formula & case & functional & remark & result \\
\hline
substitutional fluorine impurity (F_O) in amorphous In-Ga-Zn-O of composition In:Ga:Zn = 1:1:2 & at an O site originally bonded to In at 2.04 Å, Zn at 2.07 Å, Zn at 2.10 Å, In at 2.17 Å, Fermi level at the conduction band minimum, against ½F2 and ½O2 & HSE06 & a learned potential made the glass; not checked against measurements; one site in one model & formation energy (charge +1) -0.84 eV; formation energy (charge -1) -0.56 eV \\
BN adsorbed on Si-terminated CoSi2(111) & - & optB88-vdW//rev-vdW-DF2 & the same calculation in rev-vdW-DF2 missed its lab check & formation energy (against BH3(g), NH3(g) and H2(g)) -0.45 eV \\
CH3CH2C(O)CHCCHCHCH on Ru(0001) & - & RPBE//rev-vdW-DF2 & the same calculation in rev-vdW-DF2 missed its lab check & formation energy (against CH4(g), H2O(g) and H2(g)) 9.27 eV \\
Ir(CH2CHCH2)/IrAl(110) with mixed Al/Ir termination & - & r2SCAN+rVV10//rev-vdW-DF2 & the same calculation in rev-vdW-DF2 missed its lab check & formation energy (against Ir(s), CH4(g) and H2(g)) 3.29 eV \\
SiCl2OC(CH3)(CHC(CH3)(O)) surface species on (011)-oriented, Si-terminated PtSi (axes chosen so that b < a < c) & - & RPBE//rev-vdW-DF2 & the same calculation in rev-vdW-DF2 missed its lab check; some starts fell apart, so it may be short-lived & formation energy (against CH4(g), H2O(g), SiH4(g), HCl(g) and H2(g)) 3.10 eV \\
substitutional F on the O site in amorphous In-Zn-O (In:Zn = 1:3) & n-type limit (E_F at the CBM), ½F2 and ½O2 reservoirs, O site with pre-defect bonds Zn–O 1.95, 1.99, 2.04 Å and In–O 2.08 Å & DD-PBE0 & a learned potential made the glass; not checked against measurements; one site in one model; may include the glass's own relaxation; the ion has left its site, so it's more like an interstitial near a neutral vacancy & formation energy (charge -1) 0.05 eV \\
O* on Rh(211) with 15.0 pre-adsorbed O* per nm² & supercell area of 1.07 nm² & rev-vdW-DF2 & this method missed its lab check on clean surfaces; the search may have missed a lower arrangement of the layer & formation energy (against H2O(g) and H2(g)) 1.96 eV; change in adsorption energy from the clean surface (positive if weaker) 1.87 eV \\
Mo(NH)F4 adsorbed on the Mo/N-terminated (001) surface of β-Mo2N & - & RPBE//rev-vdW-DF2 & the same calculation in rev-vdW-DF2 missed its lab check & formation energy (against Mo(s), HF(g), NH3(g) and H2(g)) -4.12 eV \\
atomic O adsorbed on Al-terminated θ-CuAl2(001) precovered with 13.7 O per nm² & supercell area of 1.46 nm² & r2SCAN+rVV10//rev-vdW-DF2 & the same calculation in rev-vdW-DF2 missed its lab check on clean surfaces; the surface itself rearranges; the layer rearranges into a higher form than its reference, and a lower one may exist; the layer has a lower arrangement that the search missed; may include a further rebuilding of the surface & formation energy (against H2O(g) and H2(g)) -2.03 eV; change in adsorption energy from the clean surface (positive if weaker) 0.18 eV \\
an interstitial O2 molecule in amorphous InGaZnO4 of low density (5.53 g/cm³) & at a site beside a void where it rests at charge 0 as a triplet O2 molecule, with O bonded to no metal, and O bonded to no metal, Fermi level at the conduction band minimum, against O2 gas & r2SCAN & a learned potential made the glass; not checked against measurements, and a related check on crystals missed; without dispersion; one site in one model; includes a lasting rearrangement of the glass & formation energy (charge -1) -0.06 eV \\
interstitial O near the a-Al2O3/a-InGaZnO4 interface & 2.3 Å into the amorphous Al2O3 from interface 1, bonded to 1 Al + 1 In + 1 O at charge +1, bonded to 2 Al + 1 In at charge -2, Fermi level at the VBM of amorphous InGaZnO4, against O2 molecules & HISS & one site in one model; not checked against measurements & formation energy (charge +1) -0.48 eV \\
PO adsorbed on Al/Ni-terminated NiAl(110) & - & optB88-vdW//rev-vdW-DF2 & the same calculation in rev-vdW-DF2 missed its lab check & formation energy (against H2O(g), PH3(g) and H2(g)) -1.07 eV \\
CH2CHCC/RhAl(110) with mixed Al/Rh termination & - & r2SCAN+rVV10//rev-vdW-DF2 & the same calculation in rev-vdW-DF2 missed its lab check & formation energy (against CH4(g) and H2(g)) 5.98 eV \\
V_O defect in the interface region of a-HfO2 on a-Al2O3 & a-HfO2, 3.0 Å from interface 2, 2-Hf-bonded site, E_F at a-HfO2 VBM, chemical potential from the O2 molecule & HSE06 & one site in one model; not checked against measurements & formation energy (charge +1) 2.48 eV; formation energy (charge 0) 6.71 eV \\
H(ads) on Mo(110) & - & RPBE//rev-vdW-DF2 & the same calculation in rev-vdW-DF2 missed its lab check & formation energy (against H2(g)) -0.58 eV \\
interstitial oxygen in amorphous gallium zinc oxide (Ga:Zn = 1:2) & site hosting a peroxo group at defect charge 0, one O neighboring Ga at 1.95 Å and Zn at 2.07 and 2.25 Å, its partner Zn at 2.07 and 2.09 Å, Fermi level at the bottom of the conduction band, with respect to 1/2 O2 & HISS & a learned potential made the glass; not checked against measurements, and a related check on crystals missed; one site in one model & formation energy (charge 0) 0.86 eV; formation energy (charge -2) -3.15 eV \\
a Ge vacancy near the interface of pseudomorphic Si0.75Ge0.25 on Si(001) & 3.4 Å into the Si0.75Ge0.25 from interface 1, at a site bonded to 2 Ge + 2 Si, Fermi level at the VBM of Si0.75Ge0.25, against Ge & HISS & one site in one model; not checked against measurements & formation energy (charge +2) 4.16 eV; formation energy (charge +1) 4.13 eV \\
adsorbed CH3CHCH on Si-terminated TaSi2(10-12) & - & RPBE//rev-vdW-DF2 & the same calculation in rev-vdW-DF2 missed its lab check & formation energy (against CH4(g) and H2(g)) 2.99 eV \\
AlBr(N(CH3)2)3 adsorbed on the mixed Al–Sc termination of Al3Sc(111) & - & RPBE//rev-vdW-DF2 & the same calculation in rev-vdW-DF2 missed its lab check & formation energy (against Al(s), HBr(g), CH4(g), NH3(g) and H2(g)) 5.14 eV \\
Ni(CH3N(CH3)CH2CHN(CH3)CH3) adsorbed on Ni-terminated δ-Ni2Si(100) (axes b < a < c) & - & r2SCAN+rVV10//rev-vdW-DF2 & the same calculation in rev-vdW-DF2 missed its lab check & formation energy (against Ni(s), CH4(g), NH3(g) and H2(g)) 4.42 eV \\
interstitial O near the a-Al2O3/a-InGaZn4O7 interface & site in a-Al2O3 at 5.4 Å from interface no. 2, bound to 1 O in the +2 state and to 4 Al in the -2 state, Fermi energy at the a-InGaZn4O7 valence band edge, vs. O2 molecules & HSE06 & one site in one model; not checked against measurements & formation energy (charge +2) -0.93 eV; formation energy (charge +1) -0.01 eV \\
interstitial H near the Si3N4/Si(001) interface & 1.3 Å into the amorphous Si3N4 from interface 2, bonded to 1 N at charge +1, bonded to 1 Si at charge -1, Fermi level at the VBM of Si, against H2 molecules & HSE06 & one site in one model; a lower state of another sort isn't counted; the defect moves or rebonds away from this site; not checked against measurements & formation energy (charge 0) 1.57 eV \\
a Ga vacancy near the interface of pseudomorphic Al0.5Ga0.5N on GaN(0001) & 6.0 Å into the Al0.5Ga0.5N from interface 2, the N face, (000-1), of GaN against Al0.5Ga0.5N, at a site bonded to 4 N, Fermi level at the VBM of GaN, against α-Ga & HSE06 & one site in one model; the defect moves or rebonds away from this site; includes a wider rearrangement of the stack; not converged with the cell's size; a hybrid's energy for a metal is a doubtful reference; not checked against measurements & formation energy (charge +4) 6.53 eV \\
SiH2Cl(ads) on C54-TiSi2(111) (Si-term., 8.8 Br/nm² preadsorbed) & supercell area of 1.36 nm² & r2SCAN+rVV10//rev-vdW-DF2 & the same calculation in rev-vdW-DF2 missed its lab check on clean surfaces; the surface itself rearranges; the layer has a lower arrangement that the search missed; the search may have missed a lower arrangement of the layer; may include a further rebuilding of the surface; the layer is metastable & formation energy (against SiH4(g), HCl(g) and H2(g)) -0.56 eV; change in adsorption energy from the clean surface (positive if weaker) 0.78 eV \\
substitutional fluorine impurity (F_O) in amorphous In-Ga-Zn-O of composition In:Ga:Zn = 5:1:6 & O site coordinated by two Zn (2.02, 2.24 Å) and two In (2.14, 2.36 Å) in the pristine host, Fermi level at CBM, relative to ½F2 and ½O2 & HISS & a learned potential made the glass; not checked against measurements; one site in one model & formation energy (charge +1) -1.29 eV \\
CHNH/NiSi(111) with mixed Ni/Si termination & - & r2SCAN+rVV10//rev-vdW-DF2 & the same calculation in rev-vdW-DF2 missed its lab check & formation energy (against CH4(g), NH3(g) and H2(g)) 0.71 eV \\
O interstitial in amorphous In-Ga-Zn-O (In:Ga:Zn = 4:1:1) & at a site where it rests at charge 0 as a peroxide ion, with O bonded to In at 2.12 Å, In at 2.29 Å, and O bonded to Ga at 2.07 Å, In at 2.17 Å, In at 2.49 Å, Fermi level at the conduction band minimum, against ½O2 & HSE06 (relaxed in HSE06) & a learned potential made the glass; not checked against measurements, and a related check on crystals missed; one site in one model; includes a lasting rearrangement of the glass & formation energy (charge -2) -0.97 eV \\
a Ge vacancy near the interface of SiO2 on Si0.75Ge0.25(001) strained to Si & 7.7 Å into the Si0.75Ge0.25 from interface 1, at a site bonded to 1 Ge + 3 Si, Fermi level at the VBM of Si0.75Ge0.25, against Ge & r2SCAN & one site in one model; not checked against measurements & formation energy (charge +1) 3.80 eV; formation energy (charge 0) 3.65 eV \\
V_O defect in the interface region of a-ZrO2 on a-SiO2 & a-ZrO2, 5.6 Å from interface 1, 3-Zr-bonded site, E_F at a-ZrO2 VBM, chemical potential from the O2 molecule & HISS & one site in one model; a lower structure may be missing; not checked against measurements & formation energy (charge +2) -3.17 eV \\
N on O's site in amorphous In-Ga-Zn oxide (In:Ga:Zn = 2:3:1) & at an O site originally bonded to Ga at 1.85 Å, Ga at 2.02 Å, In at 2.09 Å, Fermi level at the conduction band minimum, against ½N2 and ½O2 & HISS & a learned potential made the glass; not checked against measurements, and a related check on crystals missed; one site in one model & formation energy (charge +1) 5.41 eV \\
CHCHCHCCH on Cu(111) & - & r2SCAN+rVV10//rev-vdW-DF2 & the same calculation in rev-vdW-DF2 missed its lab check & formation energy (against CH4(g) and H2(g)) 7.67 eV \\
IrF on Ir(111) & - & RPBE//rev-vdW-DF2 & the same calculation in rev-vdW-DF2 missed its lab check & formation energy (against Ir(s), HF(g) and H2(g)) 0.70 eV \\